Within DFT (PBEsol), the (100) facet of AlZn$_2$Cu (I4/mmm) (film 3.8 angstroms in thickness) is found to have a DOS near E$_F$ (about ±0.2 eV) of 0.509 states/eV per atom. BiInMg$_2$ (Pmmn) was studied in SOGGA (remark: doubtful), where its DOS near E$_F$ (about ±0.2 eV) equals 0.408 states/eV per atom. Ga$_3$NPSb (P3m1) was studied in r2SCAN meta-GGA, where its DOS near E$_F$ (about ±0.2 eV) equals 0.145 states/eV per atom. The (110) facet of W$_2$TaHfSi$_2$ (Fmm2) (film 8.7 angstroms in thickness) was studied in r2SCAN meta-GGA, where its DOS near E$_F$ (about ±0.2 eV) equals 0.731 states/eV per atom. The (100) facet of Cu$_6$Pt$_2$Mn (C2/m) (film 10.5 angstroms in thickness) was studied in HSEsol (remark: not the ground state), where its DOS near E$_F$ (about ±0.2 eV) equals 0.271 states/eV per atom, its spin polarisation near the Fermi level equals -3.16 % and its maximum atom-resolved spin moment equals 4.231 Bohr magnetons. The (11-20) facet of SnVO$_2$ (R-3m) (film 9.1 angstroms in thickness) was studied in DFT (PBEsol) (remark: doubtful: the cells may be in different spin or electronic states, so their differences needn't come from the stated change), where its DOS near E$_F$ (about ±0.2 eV) equals 0.538 states/eV per atom, its spin polarisation near the Fermi level equals 52.51 % and its maximum atom-resolved spin moment equals 1.371 Bohr magnetons. The (110) facet of AgY$_4$La (P4/mmm) (film 10.1 angstroms in thickness) was studied in r2SCAN+SOC, where its DOS near E$_F$ (about ±0.2 eV) equals 1.349 states/eV per atom. An ultrathin sheet of W$_2$TaS$_3$Se$_3$ (Cm) (thickness of 2 layers) was studied in DFT-LDA, where its DOS near E$_F$ (about ±0.2 eV) equals 0.348 states/eV per atom. Within HISS, the (11-20) surface of 1T-PdSe2 (P-3m1) (9.4 Å film) is found to have a DOS near E$_F$ (about ±0.2 eV) of 0.078 states/eV per atom. The (11-20) facet of PtRu (P-6m2) (film 6.9 angstroms in thickness) was studied in WC, where its DOS near E$_F$ (about ±0.2 eV) equals 1.557 states/eV per atom. Within r2SCAN+rVV10, Ga$_2$InN$_2$As (Imm2) is found to have a DOS near E$_F$ (about ±0.2 eV) of 0.102 states/eV per atom. CuPt$_2$ (P6$_3$/mmc) was studied in PBEsol+SOC, where its DOS near E$_F$ (about ±0.2 eV) equals 0.901 states/eV per atom. Within r2SCAN+D3(BJ)-ATM, the (110) facet of SnZnCa (F-43m) (film 4.7 angstroms in thickness) (remark: doubtful) is found to have a DOS near E$_F$ (about ±0.2 eV) of 0.378 states/eV per atom. Within DFT (PBEsol), the (110) facet of MgSr$_4$Ba$_5$ (P4/mmm) (film 12.3 angstroms in thickness) (remark: doubtful) is found to have a DOS near E$_F$ (about ±0.2 eV) of 1.480 states/eV per atom. Within MS-B86bl, the (100) facet of RhIrBaB$_2$ (I-4m2) (film 7.8 angstroms in thickness) is found to have a DOS near E$_F$ (about ±0.2 eV) of 0.315 states/eV per atom. Within r2SCAN meta-GGA, Ru$_2$LaSb$_2$ (I4/mmm) is found to have a DOS near E$_F$ (about ±0.2 eV) of 0.440 states/eV per atom. The (100) facet of ordered Ta$_{0.5}$Nb$_{2.5}$W (I4/mmm) (film 6.9 angstroms in thickness) was studied in r2SCAN meta-GGA, where its DOS near E$_F$ (about ±0.2 eV) equals 1.105 states/eV per atom. Within rVV10, the (110) surface of Ba5Ga (P4/mmm) (8.8 Å film) is found to have a DOS near E$_F$ (about ±0.2 eV) of 1.655 states/eV per atom. A thin film exposing the (111) face of potassium hexachlorotechnetate(IV) (K$_2$TcCl$_6$) (ca. 11 Å thick, outermost potassium exchanged for cesium) was studied in r2SCAN meta-GGA, where its DOS near E$_F$ (about ±0.2 eV) equals 1.353 states/eV per atom. The (10-10) surface of Mg3Ir2PtIn3 (P-62m) (19.7 Å film) was studied in vdW-DF-C09, where its DOS near E$_F$ (about ±0.2 eV) equals 0.418 states/eV per atom. The (110) facet of Mo$_6$W$_3$Nb$_2$ (C2/m) (film 8.8 angstroms in thickness) was studied in rMS-RPBEl, where its DOS near E$_F$ (about ±0.2 eV) equals 0.820 states/eV per atom. The (10-10) facet of Al$_3$PdZr$_2$ (P6$_3$/mmc) (film 4.6 angstroms in thickness) was studied in r2SCAN meta-GGA, where its DOS near E$_F$ (about ±0.2 eV) equals 0.963 states/eV per atom. Within MS0, the (110) surface of Mg3IrAu2 (P4/mmm) (8.8 Å film) (remark: doubtful) is found to have a DOS near E$_F$ (about ±0.2 eV) of 0.441 states/eV per atom. Within r2SCAN meta-GGA, the (10-10) facet of Al$_3$PtTa$_2$ (P6$_3$/mmc) (film 4.5 angstroms in thickness) is found to have a DOS near E$_F$ (about ±0.2 eV) of 0.907 states/eV per atom. Fe3Pt2Ni (C2/m) was studied in r2SCAN meta-GGA, where its DOS near E$_F$ (about ±0.2 eV) equals 0.574 states/eV per atom, its spin polarisation near the Fermi level equals -48.16 % and its maximum atom-resolved spin moment equals 3.180 Bohr magnetons. Within DFT-LDA, MnTiSc$_2$Si$_2$ (P-4m2) is found to have a DOS near E$_F$ (about ±0.2 eV) of 1.001 states/eV per atom, a spin polarisation near the Fermi level of -11.92 % and a maximum atom-resolved spin moment of 0.755 Bohr magnetons. SnHfS$_2$Te$_2$ (P2/m) was studied in rev-vdW-DF2, where its DOS near E$_F$ (about ±0.2 eV) equals 0.231 states/eV per atom. The (10-11) surface of ScCo6Ge6 (P6/mmm) (11.3 Å film) was studied in HISS, where its DOS near E$_F$ (about ±0.2 eV) equals 0.304 states/eV per atom. CdMgSSe (P4/mmm) was studied in PBEsol+D3(BJ), where its DOS near E$_F$ (about ±0.2 eV) equals 0.096 states/eV per atom. Within HSE06 hybrid DFT, SnNi$_6$TeSe (I4mm) is found to have a DOS near E$_F$ (about ±0.2 eV) of 0.430 states/eV per atom. A (10-10) film of InBiO2 (about 9 Å thick (on the ordered crystal's own axes)) was studied in r2SCAN meta-GGA, where its DOS near E$_F$ (about ±0.2 eV) equals 0.156 states/eV per atom. Within r2SCAN+SOC, the (100) facet of InAuPd$_4$ (C2/m) (film 8.4 angstroms in thickness) is found to have a DOS near E$_F$ (about ±0.2 eV) of 0.606 states/eV per atom.